Al$_{4}$CuNi$_{2}$ (R$\bar{3}$m) by DFT (PBEsol) → frequency of the lowest Γ-point optical mode (negative values denote imaginary frequencies) 135.8 cm^-1
Pb$_{5}$SnSe$_{5}$Te (P2/m), external pressure of 3 GPa by r2SCAN meta-GGA → unit cell dimension a 7.471 angstrom, lattice parameter b 4.315 angstrom, unit-cell parameter c 10.57 angstrom, ρ 8.170 g/cc, mean nearest-neighbor separation 3.018 angstrom, mean Pb-site bond distance (CN = 6) 3.067 angstrom
PtCo$_{2}$Fe$_{3}$Mn$_{2}$ (C2/m), +3.6% uniaxial strain parallel to [001] by vdW-DF2 → magnetization M 2.1 μ_B/atom
La$_{4}$SbS$_{7}$ (P$\bar{4}$m2) by HISS → calculated VBM–CBM gap 0.0 eV